DFT results

- CoSi2, B step (close-packed, with a triangular microfacet) on the (111) surface, fluorite structure, unreconstructed, terrace ending in a whole Si-Co-Si layer, one layer high, from the vicinal (331) surface with terraces 7.6 Å wide, second lowest-energy edge termination in PBEsol at midway chemical potentials, whose least coordinated atom is Si with 4 neighbours, with 1 more Si atom per period than the crystal and its terraces would have: LDA on rescaled PBEsol geometries (remark: rough, as it depends on the slab's thickness; such dipoles came out smaller than the few measured ones) dipole moment per step-edge period μ_step (positive for a work function decrease) -0.105 D